First-principles data

[r2SCAN+rVV10] RbBi3S5 (space group Pnma): average frequency weighted by the Rb partial VDOS = 64 cm-1, average frequency weighted by the Bi partial VDOS = 76 cm-1, average frequency weighted by the S partial VDOS = 193 cm-1
[PBEsol + spin-orbit coupling] MgPdBi (space group #216): ħω_p = 5.1 eV, rms Fermi velocity = 0.78 ×10⁶ m/s, N_↑(EF) + N_↓(EF) = 0.36 per eV per atom, total e–ph coupling constant = 0.31, electron-phonon coupling parameter for transport = 0.30, energy below which phonons contribute 50% of the transport coupling constant λtr = 11 meV
[r2SCAN + spin-orbit coupling] Y2ScAlO6 (space group #14), n-type carriers: S at carrier concentration 1e+18 cm⁻³ and T = 600 K = -638 μV K⁻¹, S at carrier concentration 1e+19 cm⁻³ and T = 600 K = -441 μV K⁻¹, S at carrier concentration 1e+20 cm⁻³ and T = 600 K = -248 μV K⁻¹, S at carrier concentration 1e+21 cm⁻³ and T = 600 K = -90 μV K⁻¹
[r2SCAN and r2SCAN+rVV10] CuMgInTe3 (space group #8): n (E ∥ b) = 2.884, n for E ∥ (θ = 89° from z, φ = 180° from x) = 2.906, n for E ∥ (θ = 1° from z, φ = 0° from x) = 2.934